According to r2SCAN+rVV10, Ru(10-11) (P63/mmc) on top of Hf3Si2(100) (P4/mbm) has a work of separation of 4.66 J/m², a shortest distance across of 2.38 Å and a contact potential of 1.63 eV.
At the r2SCAN+rVV10 level, MgWO4(010) (P2/c) on top of SrMoO4(101) (I41/a) shows a work of separation of 0.74 J/m², a shortest distance across of 2.08 Å and an interface dipole of 1.06 eV.